single Cl atom inserted into amorphous W64B20N16, average over structural realizations; r²SCAN on a learned potential's geometries (remark: a learned potential made the glass; too high, as those sites weren't relaxed in DFT); median energy of its other sites above the most stable: 4.24 eV
an extra N atom in amorphous Ru80P20, mean over cells; r²SCAN on a learned potential's geometries (remark: a learned potential made the glass; too high, as those sites weren't relaxed in DFT); median energy of its other sites above the most stable: 1.35 eV